Task: estimate the transition-state theory on RPBE//r2SCAN+rVV10 result for the reaction O-WF5* + MeOH → O-WF4(OMe)* + HF (co-reactant's ligand exchange; following O-H* + WF6 → O-WF5* + HF; the grafted W is bonded to one O of the surface) on α-cristobalite SiO2(101) with 4.9 single silanols per nm² (1.63 nm² cell) (remark: r2SCAN+rVV10 missed its lab check on barriers).
Answer: log10 surface reaction rate constant (s⁻¹, from the adsorbed state, 300 °C) -2.4 and log10 surface reaction rate constant (s⁻¹, from the adsorbed state, 400 °C) -0.5